Calculated properties

Crystal  Space group  System  Method  Calculated VBM–CBM gap [eV]
NiFe  -  (110) film, about 9 Å thick ({100} on the underlying cubic axes), with Co for the outermost Fe  PBEsol  0.0
V12AlGaN2  R-3  -  EV93  0.0